La2ScPt4Al3 in P-4m2 / r2SCAN / plasma energy ħω_p 4.02 eV / r.m.s. Fermi speed 4.56 ×10⁵ m/s / ρ0 × λ 14.8 ×10⁻¹⁶ Ω m² / minimum unscreened plasma frequency 2.38 eV / largest intraband plasma frequency 4.63 eV / ρλ product along the best axis 11.2 ×10⁻¹⁶ Ω m²
NbMo5 in C2/m / r2SCAN / plasma energy ħω_p 7.63 eV / r.m.s. Fermi speed 8.43 ×10⁵ m/s / ρ0 × λ 7.50 ×10⁻¹⁶ Ω m² / minimum unscreened plasma frequency 7.42 eV / largest intraband plasma frequency 7.80 eV / ρλ product along the best axis 7.37 ×10⁻¹⁶ Ω m²
YNiAuSi2 in I-4m2 / r2SCAN / plasma energy ħω_p 5.11 eV / r.m.s. Fermi speed 6.85 ×10⁵ m/s / ρ0 × λ 13.3 ×10⁻¹⁶ Ω m² / minimum unscreened plasma frequency 4.59 eV / largest intraband plasma frequency 6.02 eV / ρλ product along the best axis 9.99 ×10⁻¹⁶ Ω m²
LaEu2Rh in Cmcm / r2SCAN / plasma energy ħω_p 1.30 eV / r.m.s. Fermi speed 2.01 ×10⁵ m/s / ρ0 × λ 63.2 ×10⁻¹⁶ Ω m² / minimum unscreened plasma frequency 1.16 eV / largest intraband plasma frequency 1.48 eV / ρλ product along the best axis 49.4 ×10⁻¹⁶ Ω m²